Simulation summary

Task: estimate the GFN1-xTB (tight binding) result for NbMoS2Se2 in P3m1 (-0.8% biaxial strain in the (0001) plane).
Answer: DOS within ~0.2 eV of EF 0.766 states/eV per atom, E_strained − E_unstrained 0.951 meV/atom and mean in-plane stress σ∥ (positive = tensile) -1.201 GPa

Task: estimate the DFT-LDA result for Zr2PbO3 in P-6m2.
Answer: DOS within ~0.2 eV of EF 0.549 states/eV per atom